Computed values

compound & symmetry & case & theory & mean distance to the nearest neighbour [Å] & distance between the film's outermost nuclei [Å] & shortest distance between two atoms [Å] \\
\hline
TiNb4C4 & I4/m & (001) face, 8.9 Å film & r²SCAN & 2.117 & 6.853 & 2.095 \\
Lu2Au2In & P4/mbm & (100) face, 11.6 Å film & r²SCAN & 2.873 & 9.909 & 2.840 \\